CsI2Br (cesium bromodiiodide) (Pnma, No. 62), (001) facet, 14.5 Å film / HSE06 / electron affinity 3.66 eV
ZrO2 (zirconia), slab model of the (001) surface, about 8 Å thick / PBE0@PBE / electron affinity 2.21 eV